Simulation summary

When the (110) surface of Ti5S4 in I4/m (13.2 Å film) is calculated with r2SCAN, the near-Fermi-level density of states (DOS, window half-width ≈ 0.2 eV) is 0.655 states/eV per atom.

When IrMgSc2 in P4/mmm is calculated with r2SCAN+SOC, the near-Fermi-level density of states (DOS, window half-width ≈ 0.2 eV) is 0.548 states/eV per atom.

We ran r2SCAN on CSb2Sc2Y2 in I4/mmm and found that its near-Fermi-level density of states (DOS, window half-width ≈ 0.2 eV) is 0.904 states/eV per atom.

When the (100) surface of ZrMn2B2 in I4/mmm (10.1 Å film) is calculated with PBEsol, the near-Fermi-level density of states (DOS, window half-width ≈ 0.2 eV) is 0.734 states/eV per atom, the spin polarization P close to the Fermi level is 24.47 % and the largest local magnetic moment (spin contribution) is 2.520 Bohr magnetons.

We ran PBEsol on a (100)-oriented film of Sb3Sc2Y (parent-cubic {110} orientation, thickness of about 8 Å, with replacement of the outermost yttrium by lutetium) and found that its near-Fermi-level density of states (DOS, window half-width ≈ 0.2 eV) is 0.310 states/eV per atom.

When the (010) face of Al4Mg2Sr3 in C2/m (9.6 Å thick film) is calculated with optB88-vdW, the near-Fermi-level density of states (DOS, window half-width ≈ 0.2 eV) is 0.589 states/eV per atom.

We ran r2SCAN+rVV10 on the (001) face of Co5Mn6Ni in Immm (6.0 Å thick film) and found that its near-Fermi-level density of states (DOS, window half-width ≈ 0.2 eV) is 0.545 states/eV per atom and its largest local magnetic moment (spin contribution) is 3.753 Bohr magnetons.

We ran r2SCAN+SOC on the (110) face of Au5Cu2 in C2/c (8.9 Å thick film) (remark: doubtful) and found that its near-Fermi-level density of states (DOS, window half-width ≈ 0.2 eV) is 0.267 states/eV per atom.

When the (101) face of θ-Al2Cu in I4/mcm (3.8 Å thick film) is calculated with r2SCAN, the near-Fermi-level density of states (DOS, window half-width ≈ 0.2 eV) is 0.497 states/eV per atom.

We ran PBEsol on the (110) face of AgAu2CuSn2 in Cmme (10.6 Å thick film) and found that its near-Fermi-level density of states (DOS, window half-width ≈ 0.2 eV) is 0.337 states/eV per atom.

When the (110) surface of Ag3Cu2 in I4/mmm (5.9 Å film) is calculated with HSE06 (remark: doubtful), the near-Fermi-level density of states (DOS, window half-width ≈ 0.2 eV) is 0.280 states/eV per atom.

We ran r2SCAN+SOC on the (11-20) face of Au2SrYZn2 in P-3m1 (9.1 Å thick film) (remark: doubtful) and found that its near-Fermi-level density of states (DOS, window half-width ≈ 0.2 eV) is 0.688 states/eV per atom.